monoclinic Mn3Pt5 in P2/m
functional: PBEsol
min. Mn–1NN distance: 2.641 Å
distance from Mn to its farthest first-shell neighbor: 2.769 Å

rhombohedral MnCu2TeO6 in R3, -0.75% isotropic strain within the (0001) plane
functional: PBEsol
remark: doubtful: the result may have an error that comes from the set-up or the analysis
min. Mn–1NN distance: 1.916 Å

C5Cl3MnO5Sn in P21/c
functional: r²SCAN+rVV10
min. Mn–1NN distance: 1.819 Å
distance from Mn to its farthest first-shell neighbor: 1.855 Å

Mn2Fe3Co2Pt in C2/m
functional: PBEsol
min. Mn–1NN distance: 2.492 Å
distance from Mn to its farthest first-shell neighbor: 2.497 Å

Mn2Ir in C2/m
functional: r2SCAN
min. Mn–1NN distance: 2.348 Å
distance from Mn to its farthest first-shell neighbor: 2.728 Å

monoclinic MnVSe3 in P2_1/m
functional: r²SCAN+rVV10
min. Mn–1NN distance: 2.462 Å
distance from Mn to its farthest first-shell neighbor: 2.588 Å